With rev-vdW-DF2//r2SCAN+rVV10, we obtain for the reaction MoH(C5H5)2* + H2 → MoH2(C5H5)2* + H* (with that H on an atom that held the fragment) on amorphous SiO2 with 4.1 OH per nm², carrying the product of O-H* + MoCp2H2 → O-MoH(C5H5)2* + H2 (1.45 nm² cell) (remark: not checked against measurements; an approximate top, which may be no true saddle; one patch of a glass that a learned potential made; the precursor's own reaction is doubtful; the slab has a lower form) a transition-state energy relative to the adsorbed state of 1.21 eV and a ΔE_TS (vs. separated reactants) of 1.07 eV.
With HSE06-D3(BJ)//r2SCAN+rVV10 with a ωB97M-V cluster correction, we obtain for the etch step (*Si)2(*SiF)SiF + HF(g) → (*Si)(*SiF)SiF2 + *SiH (HF breaking the Si-Si back bond; biaxially strained by -2%) on fluorine-passivated Si(100)-2×1 surface with one fluorine atom on each dimer atom (1.14 nm² cell) (remark: r2SCAN+rVV10 missed its lab check on barriers) a ΔE‡ relative to the adsorbed reactants of 1.74 eV, a transition state energy E_TS referenced to the free reactants of 1.40 eV, a reverse activation energy of 2.09 eV and a largest energy rise from any state to a later one on the reaction profile (overall barrier) of 1.74 eV.